Simulation summary

| Compound | System | Method | Remark | Result |
|---|---|---|---|---|
| Si0.5Ge0.5(100)-(2×1), with one H on each dimer atom | band of the Si-H stretch of SiH bonded to three Ge (one mode per cell) at the reacting site before the step Si-H* + Hf(NEtMe)4 → Si-Hf(NEtMe)3* + HNEtMe, 1.2 nm² cell | rev-vdW-DF2 | one random arrangement of the alloy | harm. freq. 2081 cm-1 |
| free-standing (101) slab of tetragonal (P42/nmc) ZrO2 with 6 cation layers | indexed on a 3.6 × 3.6 × 5.2 Å cell, bare, doped with 1 N for O and 1 F for O per 45 Å² cell, dopants in the outermost cation layer | PBEsol on r²SCAN+rVV10 geometries | the same calculation in r2SCAN+rVV10 missed its lab check | segregation energy E_seg relative to the slab center (negative = favorable) -0.910 eV per N |
| β-Si3N4(0001) with 6.0 NH2 and 6.0 NH per nm² | band of the symmetric Mo-F stretch of F bonded to Mo (mixed with the motion of the slab's own bonds; one mode per cell) at the reacting site after the step N-H* + MoF6 → N-MoF5* + HF, 1.5 nm² cell | r²SCAN+rVV10 | such values missed their lab check in r2SCAN+rVV10; other bonds also changed, which the equation doesn't show; the product may have lower forms; less sure, as it couples to atoms that were held | harm. freq. 648 cm-1 |
| the reaction W(cyclo[CCHCHCHCHCH])* → W* + cyclo[CCHCHCHCHCH]* on Si-terminated tetragonal WSi2(112) precovered with 14.5 Si per nm² | 1.24 nm² cell | harmonic transition-state theory on RPBE//rev-vdW-DF2 | the surface itself rearranges; the layer rearranges into a higher form than its reference, and a lower one may exist; the search may have missed a lower arrangement of the layer | lg(k_fwd/s⁻¹) at 200 °C 8.7; lg(k_fwd/s⁻¹) at 300 °C 9.6; lg(k_fwd/s⁻¹) at 400 °C 10.3 |